* Pb2SSe (R-3m), (11-20) surface, 4.3 Å film: PBE mean nearest-neighbour (NN) spacing 2.758 Å, height difference between the highest and lowest nuclei in the film 1.985 Å, minimum nearest-neighbour distance 2.726 Å
* rhombohedral BiAlO₃ (112̄0), 10.8 Å thick: PBE mean nearest-neighbour (NN) spacing 1.943 Å, height difference between the highest and lowest nuclei in the film 10.27 Å, minimum nearest-neighbour distance 1.790 Å
* ThCoGa₄ intermetallic (Cmcm, #63), (110) surface plane, 11.9 Å thick: r2SCAN mean nearest-neighbour (NN) spacing 2.536 Å, height difference between the highest and lowest nuclei in the film 10.79 Å, minimum nearest-neighbour distance 2.330 Å
* Hf₃Co₂Ge₃ (hafnium cobalt germanide) (Cmcm, #63), (001) surface plane, 6.6 Å thick: PBEsol mean nearest-neighbour (NN) spacing 2.496 Å, height difference between the highest and lowest nuclei in the film 5.465 Å, minimum nearest-neighbour distance 2.317 Å
* Sc3InAlN5 (Imm2), (010) surface, 4.5 Å film: r2SCAN mean nearest-neighbour (NN) spacing 2.137 Å, height difference between the highest and lowest nuclei in the film 2.534 Å, minimum nearest-neighbour distance 1.982 Å
* ordered Ge₀.₅SiSn₀.₅C (112̄0) (P3m1, #156), 7.0 Å thick: PBEsol mean nearest-neighbour (NN) spacing 1.974 Å, height difference between the highest and lowest nuclei in the film 6.843 Å, minimum nearest-neighbour distance 1.789 Å
* ordered Cd₀.₂Zn₀.₈Se (112̄0) (R3m, #160), 6.1 Å thick: PBEsol mean nearest-neighbour (NN) spacing 2.419 Å, height difference between the highest and lowest nuclei in the film 4.731 Å, minimum nearest-neighbour distance 2.379 Å
* Li₂AgSn₂ intermetallic (I4₁/amd, #141), (001) surface plane, 14.9 Å thick: PBEsol mean nearest-neighbour (NN) spacing 2.720 Å, height difference between the highest and lowest nuclei in the film 13.05 Å, minimum nearest-neighbour distance 2.670 Å
* NaBiSe2 (Fd-3m), (001) surface, 9.1 Å film: PBE mean nearest-neighbour (NN) spacing 2.898 Å, height difference between the highest and lowest nuclei in the film 6.071 Å, minimum nearest-neighbour distance 2.775 Å
* LaLuN₂ (lanthanum lutetium nitride) (P4/mmm, #123), (110) surface plane, 9.9 Å thick: LDA mean nearest-neighbour (NN) spacing 2.309 Å, height difference between the highest and lowest nuclei in the film 7.763 Å, minimum nearest-neighbour distance 2.161 Å
* MoSe2 (P21/m), sheet, 4 layers: r2SCAN+D3(BJ) mean nearest-neighbour (NN) spacing 2.535 Å, vertical distance between the top and bottom atoms 23.13 Å, mean interlayer d-spacing 6.473 Å
* LiNiP (lithium nickel phosphide), (100) thin film, thickness t ≈ 8 Å (ordered-cell indices), Ag substitution at the outermost Li sites: PBE mean nearest-neighbour (NN) spacing 2.313 Å, vertical distance between the top and bottom atoms 5.957 Å, nearest-neighbour distance from a substitution site to the rest of the slab 2.469 Å